First-principles data

solid Zn2(C7H12NS2)4 (C7H12NS2 has SMILES S=C([S-])N1CCCCCC1), molecular crystal, space group P21/c, 2 formula units per primitive cell
functional: rev-vdW-DF2
average Zn–S bond length: 2.379 Å
intermolecular d_min(S···H): 2.69 Å
closest intermolecular H···H contact: 2.11 Å
intermolecular d_min(C···H): 2.73 Å
intermolecular d_min(Zn···C): 4.12 Å

solid Zn2(S2CNEt2)2(Et)2, molecular crystal, space group P21/c, 2 formula units per primitive cell
functional: rev-vdW-DF2
average Zn–S bond length: 2.472 Å
average Zn–C bond length: 1.977 Å
closest intermolecular H···H contact: 2.11 Å
intermolecular d_min(S···H): 2.87 Å
intermolecular d_min(C···H): 2.84 Å
intermolecular d_min(Zn···C): 4.21 Å